First-principles data

[vdW-DF3-opt2] tetragonal Ti₂SiGeTe₂ [P4̄m2, no. 115] (remark: doubtful: it relaxed to a cell whose proportions differ from the given one's by over 8%): calculated band gap = 0.00 eV
[GLLB-SC] cubic beryllium telluride [F4̄3m, no. 216], under +1.5% shear between [110] and [001]: calculated band gap = 3.09 eV; vs measured: unstrained BeTe (F-43m): band gap 2.8 eV (indirect)
[HSE03] tetragonal B₃As₂Sb [I4̄m2, no. 119], under +2.25% shear between [001] and [110]: calculated band gap = 1.26 eV
[HSE12] orthorhombic W₂CuAl [Pmmm, no. 47]: calculated band gap = 0.00 eV